| compound | space group | method | shear elastic modulus [GPa] | tensile modulus [GPa] |
|---|---|---|---|---|
| Mg2Th | Fd-3m | r²SCAN | 21 | 55 |
| Ni9V2O12 | C2/m | r2SCAN+U | 101 | 257 |
| MgAl2As2Te | Cmc21 | r²SCAN | 29 | 74 |
| GaCoGe | Pnma | r²SCAN | 50 | 134 |
| YB3O6 | Pbcn | r²SCAN | 65 | 165 |
| MgCa3Te4 | R-3m | r2SCAN+rVV10 | 27 | 68 |
| Pd3Na2RbP2 | R-3m | r²SCAN | 25 | 62 |
| Mo3Fe2Cu2O12 | Pbcn | r2SCAN+U | 22 | 59 |
| Tl3PS4 | Pnma | r2SCAN+rVV10 | 6 | 16 |
| WO3 | P63 | r²SCAN | 49 | 111 |
| Zn2Ge3O8 | Cc | r²SCAN | 85 | 222 |
| Os2HfSn | Fm-3m | r2SCAN+rVV10 | 133 | 339 |
| AgBi2Te4 | R-3m | r2SCAN+rVV10 | 9 | 24 |
| Ni7FeN | Pmma | r²SCAN | 83 | 220 |
| Ta3KSi6N12 | P-62m | r²SCAN | 58 | 148 |
| SnInCdNi9N3 | P3m1 | r²SCAN | 71 | 190 |
| Ta3Zr13N16 | Pm-3m | r²SCAN | 145 | 370 |
| Ti2Ba3O6Br | P4/nmm | r2SCAN+rVV10 | 46 | 116 |
| NbP | P63/mmc | r²SCAN | 105 | 265 |
| Sn2RuBa6 | Fm-3m | r2SCAN+rVV10 | 15 | 36 |
| LiAg16Hg6RuSi8O32 | P1 | r²SCAN | 20 | 55 |
| Ca5O4Te | P21/m | r²SCAN | 26 | 69 |
| Ni4Cu3NdO12 | Im-3 | r²SCAN | 101 | 263 |
| Hf26N35 | C2/m | r²SCAN | 123 | 308 |
| Sc4Sb3Te | Cmmm | r2SCAN+rVV10 | 44 | 110 |
| ordered Sr0.5Ca0.5Ir2 | P-3m1 | r²SCAN | 72 | 191 |
| MoPt2-type Pt2V | Immm | r²SCAN | 119 | 306 |
| Mg2SbN3 | C2/m | r²SCAN | 137 | 323 |
| Ag2GeS3 | Cmc21 | r2SCAN+rVV10 | 13 | 37 |
| ZnInPO8S | I-4m2 | r²SCAN | 47 | 127 |
| CaK4I6 | R-3c | r²SCAN | 6 | 16 |
| Si9O2N6 | P21 | r²SCAN | 87 | 217 |